- orthorhombic TiNi5 intermetallic in Cmmm, ε_biax = +1.5% in the (001) plane: HSE06 electronic density of states near the Fermi level (within about 0.2 eV) 0.490 states/eV per atom, energy difference ΔE with respect to the unstrained lattice 4.119 meV/atom, mean in-plane stress (negative in compression) 3.650 GPa
- monoclinic V3TeSe5 in Cm: r2SCAN+D3(BJ) (remark: doubtful: a missing or small moment may come from starting with too little spin, or none) mean atomic volume 20.3 Å³/atom